pristine Pd(111), surface Pd atom (bonded to 9 Pd, and to O of the adsorbate; level with the adsorbate-free surface's top heavy atom) beside intact adsorbed Mo(CO)6, coverage 0.95 × 10¹⁴ cm⁻² | r2SCAN+rVV10 (remark: at best metastable, as a reacted form is lower) | d_min(Pd–Pd): 2.67 Å | longest Pd-Pd bond distance: 2.87 Å | length of the Pd-O bond to the adsorbed species: 2.34 Å